At the rev-vdW-DF2 level, the reaction Mo(NH2)Cp2* → MoCp2(NH)* + H* on Mo/N-terminated β-Mo2N(001) shows a N-H distance in the transition state (breaking bond) of 1.40 Å, a magnitude of the transition state's imaginary frequency (rigid slab) of 1305 cm-1, a net Bader charge on the adsorbate in the transition state of -1.01 e and a zero-point correction to the forward barrier of -0.21 eV.
According to rev-vdW-DF2, the reaction HMe-amd* → Me-amd* + H* on Si-terminated MnP-type RhSi(011) (axes b < a < c) (HMe-amd: N,N'-dimethylacetamidine, Me-amd: N,N'-dimethylacetamidinate) has a N-H distance in the transition state (breaking bond) of 1.44 Å, a magnitude of the transition state's imaginary frequency (rigid slab) of 1037 cm-1, a net Bader charge on the adsorbate in the transition state of -0.39 e and a zero-point correction to the forward barrier of -0.19 eV.
According to rev-vdW-DF2, NHN(a) → N2(a) + H(a) on the Mo(111) facet has a N-H distance in the transition state (breaking bond) of 1.27 Å, a magnitude of the transition state's imaginary frequency (rigid slab) of 943 cm-1, a net Bader charge on the adsorbate in the transition state of -1.13 e and a zero-point correction to the forward barrier of -0.15 eV.
At the rev-vdW-DF2 level, Ti(NH2)Br4* → Ti(NH)Br4* + H* on N/Ti-terminated TiN(100) shows a N-H distance in the transition state (breaking bond) of 1.41 Å, a magnitude of the transition state's imaginary frequency (rigid slab) of 1380 cm-1, a net Bader charge on the adsorbate in the transition state of -0.98 e and a zero-point correction to the forward barrier of -0.16 eV.
At the rev-vdW-DF2 level, the reaction HMe-amd* → Me-amd* + H* on Ni-terminated δ-Ni2Si(100) (axes b < a < c) (HMe-amd: N,N'-dimethylacetamidine, Me-amd: N,N'-dimethylacetamidinate) shows a N-H distance in the transition state (breaking bond) of 1.46 Å, a magnitude of the transition state's imaginary frequency (rigid slab) of 1181 cm-1, a net Bader charge on the adsorbate in the transition state of -0.25 e and a zero-point correction to the forward barrier of -0.20 eV.
According to rev-vdW-DF2, NH3* → NH2* + H* on Ni/Si-terminated NiSi(111) has a N-H distance in the transition state (breaking bond) of 1.49 Å, a magnitude of the transition state's imaginary frequency (rigid slab) of 1210 cm-1, a net Bader charge on the adsorbate in the transition state of -0.58 e and a zero-point correction to the forward barrier of -0.20 eV.
At the rev-vdW-DF2 level, the reaction Me-amd* + N2H4* → HMe-amd* + NH2NH* on Rh(111) (HMe-amd: N,N'-dimethylacetamidine, Me-amd: N,N'-dimethylacetamidinate) shows a N-H distance in the transition state (breaking bond) of 1.31 Å, a N-H distance in the transition state (forming bond) of 1.32 Å, a magnitude of the transition state's imaginary frequency (rigid slab) of 1255 cm-1, a net Bader charge on the adsorbate in the transition state of -0.40 e and a zero-point correction to the forward barrier of -0.15 eV.
At the rev-vdW-DF2 level, CH3NH2(a) → CH3NH(a) + H(a) on the Co(0001) facet shows a N-H distance in the transition state (breaking bond) of 1.46 Å, a magnitude of the transition state's imaginary frequency (rigid slab) of 1153 cm-1, a net Bader charge on the adsorbate in the transition state of -0.20 e and a zero-point correction to the forward barrier of -0.21 eV.
According to rev-vdW-DF2, the reaction CNH* → CN* + H* on Si-terminated IrSi(011) (axes b < a < c) has a N-H distance in the transition state (breaking bond) of 1.40 Å, a magnitude of the transition state's imaginary frequency (rigid slab) of 1289 cm-1, a net Bader charge on the adsorbate in the transition state of -0.88 e and a zero-point correction to the forward barrier of -0.20 eV.
According to rev-vdW-DF2, the reaction Ta((CH3)3CN)(NH)* → Ta((CH3)3CN)N* + H* on N-terminated ε-TaN(10-11) has a N-H distance in the transition state (breaking bond) of 1.46 Å, a magnitude of the transition state's imaginary frequency (rigid slab) of 1347 cm-1, a net Bader charge on the adsorbate in the transition state of -0.61 e and a zero-point correction to the forward barrier of -0.17 eV.
According to rev-vdW-DF2, *HN(CH3)2 → *N(CH3)2 + *H on Mo5Si3(110) (Si-terminated) has a N-H distance in the transition state (breaking bond) of 1.49 Å, a magnitude of the transition state's imaginary frequency (rigid slab) of 1171 cm-1, a net Bader charge on the adsorbate in the transition state of -0.63 e and a zero-point correction to the forward barrier of -0.21 eV.
At the rev-vdW-DF2 level, CH3NH(a) → CH3N(a) + H(a) on the Ru(10-15) facet shows a N-H distance in the transition state (breaking bond) of 1.48 Å, a magnitude of the transition state's imaginary frequency (rigid slab) of 1238 cm-1, a net Bader charge on the adsorbate in the transition state of -0.51 e and a zero-point correction to the forward barrier of -0.24 eV.
According to rev-vdW-DF2, NH* → H* + N* on NH-precovered Ir(111) (7.8 NH/nm²) (cell cross-section 1.03 nm^2) has a N-H distance in the transition state (breaking bond) of 1.41 Å, a magnitude of the transition state's imaginary frequency (rigid slab) of 1137 cm-1, a net Bader charge on the adsorbate in the transition state of -0.64 e and a zero-point correction to the forward barrier of -0.17 eV.
At the rev-vdW-DF2 level, scission of CH2NH* into CH2N* and H* on γ-TiAl(110) terminated by Al shows a N-H distance in the transition state (breaking bond) of 1.39 Å, a magnitude of the transition state's imaginary frequency (rigid slab) of 1219 cm-1, a net Bader charge on the adsorbate in the transition state of -1.99 e and a zero-point correction to the forward barrier of -0.18 eV.
At the rev-vdW-DF2 level, NH3* + F* → NH2* + HF* on W(110) shows a N-H distance in the transition state (breaking bond) of 1.53 Å, a H-F distance in the transition state (forming bond) of 1.04 Å, a magnitude of the transition state's imaginary frequency (rigid slab) of 245 cm-1, a net Bader charge on the adsorbate in the transition state of -0.63 e and a zero-point correction to the forward barrier of -0.10 eV.
According to rev-vdW-DF2, *NH3 → *NH2 + *H on TaSi2(10-12) (Si-terminated) has a N-H distance in the transition state (breaking bond) of 1.54 Å, a magnitude of the transition state's imaginary frequency (rigid slab) of 1146 cm-1, a net Bader charge on the adsorbate in the transition state of -0.63 e and a zero-point correction to the forward barrier of -0.22 eV.
According to rev-vdW-DF2, *CH2NHC → *CH2NC + *H on CoSi2(111) (Si-terminated) has a N-H distance in the transition state (breaking bond) of 1.53 Å, a magnitude of the transition state's imaginary frequency (rigid slab) of 1189 cm-1, a net Bader charge on the adsorbate in the transition state of -1.55 e and a zero-point correction to the forward barrier of -0.21 eV.
At the rev-vdW-DF2 level, hydrogen transfer from adsorbed CH3C(CH3)NH to the Si-terminated (10-11) surface of hexagonal MoSi2 to form adsorbed CH3C(CH3)N shows a N-H distance in the transition state (breaking bond) of 1.32 Å, a magnitude of the transition state's imaginary frequency (rigid slab) of 1009 cm-1, a net Bader charge on the adsorbate in the transition state of -0.54 e and a zero-point correction to the forward barrier of -0.21 eV.
According to rev-vdW-DF2, *CH3NH → *CH3N + *H on Al3Ti(110) (Al-terminated) has a N-H distance in the transition state (breaking bond) of 1.42 Å, a magnitude of the transition state's imaginary frequency (rigid slab) of 1235 cm-1, a net Bader charge on the adsorbate in the transition state of -1.48 e and a zero-point correction to the forward barrier of -0.20 eV.
At the rev-vdW-DF2 level, the reaction NH* → H* + N* on Al-terminated θ-CuAl2(001) shows a N-H distance in the transition state (breaking bond) of 1.48 Å, a magnitude of the transition state's imaginary frequency (rigid slab) of 1523 cm-1, a net Bader charge on the adsorbate in the transition state of -2.31 e and a zero-point correction to the forward barrier of -0.20 eV.
According to rev-vdW-DF2, the reaction NH2* + O* → NH* + OH* on the Al/Sc-terminated Al3Sc(111) surface has a N-H distance in the transition state (breaking bond) of 1.37 Å, a H-O distance in the transition state (forming bond) of 1.19 Å, a magnitude of the transition state's imaginary frequency (rigid slab) of 1134 cm-1, a net Bader charge on the adsorbate in the transition state of -2.46 e and a zero-point correction to the forward barrier of -0.14 eV.
According to rev-vdW-DF2, H loss from CH3NH2* to give CH3NH* and H* on Si-terminated C49-TiSi2(021) (a axis shortest, b axis longest) has a N-H distance in the transition state (breaking bond) of 1.34 Å, a magnitude of the transition state's imaginary frequency (rigid slab) of 1184 cm-1, a net Bader charge on the adsorbate in the transition state of -0.43 e and a zero-point correction to the forward barrier of -0.18 eV.
At the rev-vdW-DF2 level, NH3_ads + Cl_ads → NH2_ads + HCl_ads over PtSi(011) with Si termination (cell axes b < a < c) shows a N-H distance in the transition state (breaking bond) of 2.54 Å, a H-Cl distance in the transition state (forming bond) of 1.30 Å, a magnitude of the transition state's imaginary frequency (rigid slab) of 263 cm-1, a net Bader charge on the adsorbate in the transition state of -0.76 e and a zero-point correction to the forward barrier of -0.20 eV.
At the rev-vdW-DF2 level, *CH2NH2 → *CH2NH + *H on Al3Ta(110) (Al-terminated) shows a N-H distance in the transition state (breaking bond) of 1.53 Å, a magnitude of the transition state's imaginary frequency (rigid slab) of 1143 cm-1, a net Bader charge on the adsorbate in the transition state of -1.44 e and a zero-point correction to the forward barrier of -0.23 eV.